DFT results

compound  system  functional  H-N distance at the transition state (a bond that the reaction forms) [Å]  O-H distance at the transition state (a bond that the reaction breaks) [Å]  Zr-N distance at the transition state (a bond that the reaction breaks) [Å]  lower bound on the transition state's imaginary frequency [cm-1]
monoclinic HfO2(001) bearing 7.6 bridging OH per nm² (hydroxylated)  reaction O-H* + O-Zr(NMe2)3* → (O)2Zr(NMe2)2* + HNMe2 (later ligand exchange; following O-H* + Zr(NMe2)4 → O-Zr(NMe2)3* + HNMe2; the grafted Zr is bonded to two O and one OH of the surface), A_cell = 1.06 nm²  r2SCAN+rVV10  1.52  1.10  2.20  521